Simulation summary

TlBaTaSe4 (P21/m) by r2SCAN+rVV10 => mean Bader basin volume (Tl) 32.3 Å³, mean Bader basin volume (Ba) 27.9 Å³, mean Bader basin volume (Ta) 15.8 Å³, mean Bader basin volume (Se) 37.6 Å³
Yb$_{5}$Si$_{3}$ (No. 193) by r2SCAN => computed band gap 0.0 eV
UAgK$_{2}$Cl$_{8}$ (No. 10) by HSE06 => sizes of the largest moments within atomic spheres (U) 1.06 μB
PuCs$_{3}$Cl$_{7}$ (No. 8) by r2SCAN+U => sizes of spin moments (with spin-orbit coupling, Pu) 3.68 μB, net spin moment (with spin-orbit coupling) 3.85 μB per formula unit
Pd6GaSb2 (P-62m) by r2SCAN => states at Fermi level with spin-orbit coupling 0.17 per eV per atom
Ru$_{2}$FeBa$_{3}$O$_{9}$ (No. 194) by HSE06 => computed band gap 0.0 eV
Zn$_{2}$Cu$_{2}$Ca$_{3}$Si$_{4}$ (No. 71) by r2SCAN => shear modulus 47.3 GPa, Young's modulus 117 GPa, Poisson ratio 0.24, density 3.94 g/cm³, hydrostatic bulk modulus 73.7 GPa, universal anisotropy index 0.21
Tl$_{2}$Se$_{3}$ (thallium(III) selenide) (No. 15) by r2SCAN+rVV10 => mean Bader basin volume (Tl) 28.1 Å³, mean Bader basin volume (Se) 27.2 Å³